Simulation summary

MACE-MPA-0 (machine-learned potential) predicts that NbO₂ in Pbca has an energy relative to the I41/a structure of 56.22 meV/atom.